{"compound": "Ga6P5As", "space_group": "P3m1, #156", "system": "neutral hydrogen in an interstitial position, 48-atom supercell, referenced to the pure elements", "method": "DFT-PBEsol", "E_form [eV]": 1.8}
{"compound": "WCrS2Se2", "space_group": "P3m1, #156", "system": "neutral sulfur vacancy (next to 3 W), 24-atom supercell, referenced to the pure elements", "method": "PBE+D3(BJ)", "E_form [eV]": 3.4}
{"compound": "W4S5Se3", "space_group": "P3m1, #156", "system": "neutral selenium vacancy (site 2 of 3), 36-atom supercell, referenced to the pure elements", "method": "vdW-DF-cx", "remark": "doubtful: it includes the strain energy of another functional's geometry", "E_form [eV]": 2.8}
{"compound": "Hf3ZrO8", "space_group": "Amm2, #38", "system": "neutral hafnium vacancy (site 1 of 2), 24-atom supercell, referenced to the pure elements", "method": "MACE-MPA-0+D3(BJ) (machine-learned potential)", "E_form [eV]": 16.8}
{"compound": "MgHgS2", "space_group": "R3m, #160", "system": "neutral sulfur vacancy (next to 3 Hg and 1 Mg), 28-atom supercell, referenced to the pure elements", "method": "PET-OMat-S (machine-learned potential)", "E_form [eV]": 1.6}
{"compound": "HfAgGe", "space_group": "I4/mmm, #139", "system": "neutral hafnium self-interstitial, 30-atom supercell, referenced to the pure elements", "method": "DFT-PBE", "remark": "doubtful: it includes the strain energy of another functional's geometry", "E_form [eV]": 4.6}
{"compound": "rock-salt yttrium monosulfide", "space_group": "Fm-3m, #225", "system": "neutral nitrogen in an interstitial position, yttrium-rich, 32 atoms/cell", "method": "DFT (LDA)", "remark": "doubtful: it includes the strain energy of another functional's geometry", "E_form [eV]": -1.1}
{"compound": "MgIn5", "space_group": "P-62m, #189", "system": "neutral magnesium-on-indium antisite (next to 10 In and 2 Mg), indium-rich, 36 atoms/cell", "method": "DFT-r2SCAN", "remark": "doubtful: it includes the strain energy of another functional's geometry", "E_form [eV]": -0.1}
{"compound": "Ag6InSn", "space_group": "P4/mmm, #123", "system": "neutral indium vacancy, 32-atom supercell, referenced to the pure elements", "method": "DFT-PBEsol", "remark": "doubtful", "E_form [eV]": 1.1}
{"compound": "HfSSe", "system": "neutral Hf vacancy (next to 4 S and 2 Se) in a sheet, 36-atom cell, from the pure elements", "method": "MACE-MPA-0 (machine-learned potential)", "E_form [eV]": 7.0}
{"compound": "Ta6O", "space_group": "C2/m", "system": "neutral O vacancy, 28-atom cell, Ta-rich", "method": "SevenNet-0 (machine-learned potential)", "E_form [eV]": 0.5}
{"compound": "Al3GaP4", "space_group": "P-43m, #215", "system": "neutral phosphorus vacancy, 32-atom supercell, referenced to the pure elements", "method": "PET-OMat-S (machine-learned potential)", "E_form [eV]": 3.7}
{"compound": "ScGaAl2O6", "space_group": "R3, #146", "system": "neutral scandium vacancy, 40-atom supercell, referenced to the pure elements", "method": "DFT-PBE", "E_form [eV]": 12.4}
{"compound": "Cd6TeS3Se2", "space_group": "Cm, #8", "system": "neutral selenium vacancy (site 2 of 2), 36-atom supercell, referenced to the pure elements", "method": "PET-OMat-S+D3(BJ) (machine-learned potential)", "E_form [eV]": 2.7}
{"compound": "Mg3Zn4S6Se", "space_group": "P1, #1", "system": "neutral zinc vacancy (site 1 of 4), 28-atom supercell, referenced to the pure elements", "method": "DFT-PBEsol", "E_form [eV]": 4.4}
{"compound": "InGa3Se4", "space_group": "P3m1, #156", "system": "neutral gallium vacancy (site 2 of 3), 32-atom supercell, referenced to the pure elements", "method": "PBE+D3(BJ)", "E_form [eV]": 2.3}